Computed values

In2Ga3Al2Sb7 (Imm2), neutral Al interstitial, 28-atom cell by HSE12 (remark: doubtful) => net spin moment of the cell 0.500 μB, largest spin moment on one atom 0.095 μB
Au3Na2RbSb2 (R-3m) by r2SCAN => formation energy -0.5 eV per atom